1. La2Pd3Si in Fmmm: r2SCAN La 5d orbital occupancy per atom 1.9, occupied La 5d band center relative to the Fermi level -2.36 eV, La 4f orbital occupancy per atom 0.2, occupied La 4f band center relative to the Fermi level -1.95 eV, Pd 4d orbital occupancy per atom 9.3, occupied Pd 4d band center relative to the Fermi level -3.19 eV
2. F4KPr in Pnma: r²SCAN shifted to the HSE06 gap refractive index extrapolated to infinite wavelength 1.52, high-frequency relative permittivity 2.30, optical constant n at 589 nm 1.53, long-wavelength birefringence 0.009, optical birefringence at 589 nm 0.010, Abbe value 93
3. Al5Ca2Zn12 in R-3m: r2SCAN electronic density of states at the Fermi level N(EF) 0.23 per eV per atom
4. Ag14GaSn in Amm2: r2SCAN calculated band gap with SOC 0.00 eV
5. TiCuSiAs in P4/nmm: r2SCAN unscreened plasma frequency 3.22 eV, rms electron group velocity at EF 5.00 ×10⁵ m/s, figure of merit ρ0λ 24.8 ×10⁻¹⁶ Ω m², minimum plasma frequency 2.11 eV, Drude plasma energy (maximum over directions) 3.65 eV, resistivity × MFP along the best axis 20.4 ×10⁻¹⁶ Ω m²
6. BaPaRb2S4 in P2/m: r²SCAN+rVV10 hole effective mass along the b axis 9.8 m0, mh at 6° to [100] 47 m0
7. Ag4Au4La3 in Immm: r2SCAN real dielectric function ε1(633 nm) -7.3, ε2 at 633 nm 10
8. C22H30N4O2 in P-1: r²SCAN + SOC valence-band spin splitting 0.00 meV, valence-band spin-splitting constant 0.00 eV Å, spin splitting of the conduction band 0.00 meV, SOC-induced spin-splitting parameter α (conduction band) 0.00 eV Å
9. Cs2AmO4 in I4/mmm: r2SCAN E_above_hull 0.0 meV atom⁻¹, cohesive energy 4.26 eV atom⁻¹, density ρ 6.65 g/cm3, E_form (SOC) -2.228 eV atom⁻¹
10. AsLa2Ni2Sb in P-6m2: r2SCAN reflectance (λ = 450 nm) 36 %, reflectance (λ = 550 nm) 43 %, reflectance (λ = 633 nm) 48 %, reflectance (λ = 650 nm) 48 %
11. IrLaNi in P-6m2: r2SCAN Im ε_inter at ħω = 0.5 eV 7.9, Im ε_inter at ħω = 0.75 eV 34, Im ε_inter at ħω = 1 eV 37, Im ε_inter at ħω = 1.25 eV 34, Im ε_inter at ħω = 1.5 eV 38, Im ε_inter at ħω = 2 eV 28
12. BCaPd2Pt in P4mm: r2SCAN unscreened plasma frequency 4.88 eV, rms electron group velocity at EF 7.26 ×10⁵ m/s, figure of merit ρ0λ 15.5 ×10⁻¹⁶ Ω m², minimum plasma frequency 4.07 eV, Drude plasma energy (maximum over directions) 6.18 eV, resistivity × MFP along the best axis 9.47 ×10⁻¹⁶ Ω m²